Simulation summary

Task: estimate the the study of doping limits (r²SCAN, against HSE06's band edges) result for Ca3MoO6 (R-3).
Answer: E_C − E_F at the n-type doping limit -0.48 eV, p-type doping limit relative to the valence band maximum 1.51 eV and minimum of the electron and hole doping limits -0.48 eV

Q: What does r²SCAN+rVV10 give for CuSScSe (No. 156)?
A: The computed electronic band gap is 0.92 eV.